Task: estimate the r²SCAN+rVV10 result for CoPtSe4 [C2/m].
Answer: absorption of a small sphere in water (400 to 700 nm) 14 μm²/μm³ and absorption of a small sphere in water (700 to 1350 nm) 5.5 μm²/μm³

Q: What does r²SCAN+rVV10 give for Hf$_3$CBi$_2$ [Immm, no. 71]?
A: The absorption of a small sphere in water (400 to 700 nm) is 13 μm²/μm³ and the absorption of a small sphere in water (700 to 1350 nm) is 6.7 μm²/μm³.

Task: estimate the DFT-r2SCAN result for BaPt$_2$In [P6$_3$/mmc, no. 194].
Answer: absorption of a small sphere in water (400 to 700 nm) 25 μm²/μm³ and absorption of a small sphere in water (700 to 1350 nm) 5.8 μm²/μm³

Q: What does DFT-r2SCAN give for Ca$_4$Ni$_2$RhC$_5$ [C2/m, no. 12]?
A: The absorption of a small sphere in water (400 to 700 nm) is 17 μm²/μm³ and the absorption of a small sphere in water (700 to 1350 nm) is 4.6 μm²/μm³.

Task: estimate the DFT-r2SCAN result for Hf$_2$TiRu$_3$ [P4/mmm, no. 123].
Answer: absorption of a small sphere in water (400 to 700 nm) 8.5 μm²/μm³ and absorption of a small sphere in water (700 to 1350 nm) 4.0 μm²/μm³

Task: estimate the r²SCAN+rVV10 result for Y8SiP3Te4 [R-3m].
Answer: absorption of a small sphere in water (400 to 700 nm) 12 μm²/μm³ and absorption of a small sphere in water (700 to 1350 nm) 11 μm²/μm³

Task: estimate the DFT-r2SCAN result for IrSe$_2$ [Pnma, no. 62].
Answer: absorption of a small sphere in water (400 to 700 nm) 11 μm²/μm³ and absorption of a small sphere in water (700 to 1350 nm) 3.1 μm²/μm³

Q: What does DFT-r2SCAN give for MnNi$_4$Ir [Cmmm, no. 65]?
A: The absorption of a small sphere in water (400 to 700 nm) is 12 μm²/μm³ and the absorption of a small sphere in water (700 to 1350 nm) is 3.3 μm²/μm³.